First-principles data

HfFeIr2 in Fm-3m was studied in r2SCAN, where its density equals 16.55 g/cm³, its energy above competing phases equals 168 meV/atom, its cohesive energy equals 6.85 eV/atom and its states at Fermi level equals 0.90 per eV per atom.
Within r2SCAN, LaCo2Ga2 in I4/mmm is found to have a largest atomic moment of 1.35 μB, a magnetisation of 0.00 T, a size of the spin polarisation at Fermi level of 0.0 % and a lead of parallel spins over the best other order of -77 meV per magnetic atom.
sodium yttrium carbonate in R-3 was studied in HSE06, where its volume equals 12.3 Å³/atom.
Within r2SCAN+rVV10, Dy3HgC in Pm-3m is found to have a density of Dy d states at the Fermi level of 1.07 per eV per Dy atom.